Computed values

CoF3 in C2/c, element: Co by r2SCAN+U+V (U and V by linear response) → largest atomic magnetic moment from r²SCAN+U+V 3.15 μ_B
Cl6CrMn2 in Pnnm, element: Cr by r2SCAN+U+V (U and V by linear response) → largest atomic magnetic moment from r²SCAN+U+V 4.51 μ_B
Fe3Li4O8W in C2, element: Fe by r2SCAN+U+V (U and V by linear response) → largest atomic magnetic moment from r²SCAN+U+V 3.43 μ_B
CrS3Th in Pnma, element: Cr by r2SCAN+U+V (U and V by linear response) → largest atomic magnetic moment from r²SCAN+U+V 3.49 μ_B
TiVF6 in P312, element: V by r2SCAN+U+V (U and V by linear response) → largest atomic magnetic moment from r²SCAN+U+V 2.28 μ_B
CuF6KNi in P4_2/mmc, element: Cu by r2SCAN+U+V (U and V by linear response) → largest atomic magnetic moment from r²SCAN+U+V 1.74 μ_B
Li2Mn2OTe2 in I4/mmm, element: Mn by r2SCAN+U+V (U and V by linear response) → largest atomic magnetic moment from r²SCAN+U+V 4.18 μ_B
kieserite-type FeSO4·H2O, element: Fe by r2SCAN+U+V (U and V by linear response) → largest atomic magnetic moment from r²SCAN+U+V 3.51 μ_B
Mn2CrBr6 in Pnnm, element: Cr by r2SCAN+U+V (U and V by linear response) → largest atomic magnetic moment from r²SCAN+U+V 4.58 μ_B
NiMnCl4 in P21212, element: Ni by r2SCAN+U+V (U and V by linear response) → largest atomic magnetic moment from r²SCAN+U+V 4.53 μ_B
B8Fe3MgO16 in C2, element: Fe by r2SCAN+U+V (U and V by linear response) → largest atomic magnetic moment from r²SCAN+U+V 3.51 μ_B
spinel mercury chromium sulfide, element: Cr by r2SCAN+U+V (U and V by linear response) → largest atomic magnetic moment from r²SCAN+U+V 3.08 μ_B
ClCrF2 in P4_2/mnm, element: Cr by r2SCAN+U+V (U and V by linear response) → largest atomic magnetic moment from r²SCAN+U+V 2.48 μ_B
cubanite (CuFe2S3) in Pnma, element: Fe by r2SCAN+U+V (U and V by linear response) → largest atomic magnetic moment from r²SCAN+U+V 3.63 μ_B
B2F2FeO3 in P2/c, element: Fe by r2SCAN+U+V (U and V by linear response) → largest atomic magnetic moment from r²SCAN+U+V 3.48 μ_B
Cu2MnTe2 in C2/m, element: Mn by r2SCAN+U+V (U and V by linear response) → largest atomic magnetic moment from r²SCAN+U+V 4.51 μ_B